Simulation summary

[DD-r2SCAN] diamond cubic Si (Fd-3m), In on Si's site next to In on Si's site, in its lowest form at each charge: lowest principal value of the force dipole tensor at defect charge q = 0 (positive when it dilates the crystal) = 3.4 eV, intermediate principal elastic dipole component, charge 0 (sign convention: positive = expansive) = 19.3 eV, highest principal component of the elastic dipole tensor, P_max (charge state 0, positive for expansion of the host) = 19.3 eV